Computed values

Calculations on a (0001) slab of Bi₃Rh₂ in P6₃/mmc, hexagonal with BEEF-vdW, on RPBE's structures yield an adsorption energy of H by BEEF-vdW of -0.03 eV, an adsorption energy of OOH by BEEF-vdW of 3.56 eV and an adsorption energy of H less that of OOH by BEEF-vdW of -3.58 eV. Calculations on a (100) slab of CuNb₄Si in P4/mcc, tetragonal with BEEF-vdW, on RPBE's structures yield an adsorption energy of H by BEEF-vdW of -0.89 eV. Calculations on a (112̄2) slab of Hf₅Si₃N in P6₃/mcm, hexagonal with BEEF-vdW, on RPBE's structures yield an adsorption energy of H by BEEF-vdW of -1.01 eV. Calculations on the (11-23) surface of Ti3ON in R3c with BEEF-vdW, on RPBE's structures yield an adsorption energy of H by BEEF-vdW of -0.91 eV. Calculations on a (111) slab of PtSc₂Si₃ in Fmmm, orthorhombic with BEEF-vdW, on RPBE's structures yield an adsorption energy of H by BEEF-vdW of -0.15 eV, an adsorption energy of CH3 by BEEF-vdW of 0.28 eV and an adsorption energy of H less that of CH3 by BEEF-vdW of -0.44 eV. With BEEF-vdW, on RPBE's structures, we obtain for a (110) slab of Ir₄Sc₅Ge₁₀ in P4/mbm, tetragonal an adsorption energy of H by BEEF-vdW of -0.48 eV, an adsorption energy of CO by BEEF-vdW of -1.40 eV and an adsorption energy of H less that of CO by BEEF-vdW of 0.92 eV. Calculations on a (001) slab of IrNd₂ in Pnma, orthorhombic with BEEF-vdW, on RPBE's structures yield an adsorption energy of H by BEEF-vdW of -0.49 eV, an adsorption energy of CO by BEEF-vdW of -1.40 eV and an adsorption energy of H less that of CO by BEEF-vdW of 0.91 eV. With BEEF-vdW, on RPBE's structures, we obtain for the (11-1) surface of Sr2Pt2Ga in C2/c an adsorption energy of H by BEEF-vdW of -0.38 eV, an adsorption energy of CO by BEEF-vdW of -1.44 eV and an adsorption energy of H less that of CO by BEEF-vdW of 1.06 eV.